DFT-r2SCAN gives Ca2V2O7 in C2/m a bulk modulus B of 79 GPa. DFT-r2SCAN predicts that B2O5Ra2 in P-1, #2 has a bulk modulus B of 50 GPa. DFT-r2SCAN predicts that Ni3Rh3Ta2 in Pmmm, #47 has a bulk modulus B of 261 GPa. DFT-r2SCAN gives Rh3V2 in Immm, #71 a bulk modulus B of 253 GPa. DFT-r2SCAN predicts that Al4GaPd in I41/amd, #141 has a bulk modulus B of 100 GPa. DFT-r2SCAN predicts that Ge3Si3Ti10 in P-62m, #189 has a bulk modulus B of 143 GPa. DFT-r2SCAN predicts that CLa2O5 in C2/c, #15 has a bulk modulus B of 117 GPa. DFT-r2SCAN predicts that Na2Se3Zr in C2/m, #12 has a bulk modulus B of 39 GPa. DFT-r2SCAN gives Co2TaZr2 in Immm, #71 a bulk modulus B of 165 GPa. DFT-r2SCAN gives IrSc3Zn2 in Cmmm, #65 a bulk modulus B of 105 GPa. DFT-r2SCAN gives AlFeGa4 in I4/mcm, #140 a bulk modulus B of 87 GPa. r2SCAN+rVV10 gives BrLa5Sb3 in P63/mcm, #193 a bulk modulus B of 63 GPa. DFT-r2SCAN gives TaNb2Sn in P42/mmc a bulk modulus B of 178 GPa. r2SCAN+U predicts that Mg6MnNiO8 in P4/mmm, #123 has a bulk modulus B of 169 GPa. DFT-r2SCAN gives BaZnIn2Sn in I4mm a bulk modulus B of 44 GPa. DFT-r2SCAN gives CIn2La6O in Fm-3m, #225 a bulk modulus B of 65 GPa.